Computed values

Compound; Symmetry; Method; Shear modulus [GPa]; Young's modulus [GPa]
Hg₁₅Cd₁₆RuO₁₆Se₁₆; P1, #1; r2SCAN; 13; 36